First-principles data

Q: What does r2SCAN meta-GGA give for Y2IrIn (space group P4/mmm)?
A: The electronic DOS in a window of about ±0.4 eV centered on the Fermi energy is 0.515 states/eV per atom.

Task: estimate the HSE06 hybrid DFT result for a (112̄0)-oriented surface of Co₄Pd (space group No. 166) (5.1 Å film) (remark: doubtful: it includes the strain energy of another functional's geometry).
Answer: surface energy 1.69 J/m^2

Q: What does HISS give for a (010) slab of Ag₅Sn (about 9 Å thick ({110} on the underlying cubic axes), with Au for the outermost Ag)?
A: The work function is 4.52 eV.

Task: estimate the DFT (PBEsol) result for a (110)-oriented surface of Pd₂AuZn (space group No. 225) (11.0 Å film).
Answer: surface energy 1.39 J/m^2